Computed values

Within HSE06, a Ga dangling bond with three N back-bonds where Ge replaces the Ga, near the SiO2/Al0.25Ga0.75N interface on the polar faces (0.5 Å into the Al0.25Ga0.75N from interface 1, the metal face, (0001), of Al0.25Ga0.75N against SiO2) (remark: one site in one model; one charge is only metastable; the carrier is trapped on other atoms nearby; this method missed its lab check) is found to have an ε(-1/-2) − E_VBM, Al0.25Ga0.75N of 4.15 eV.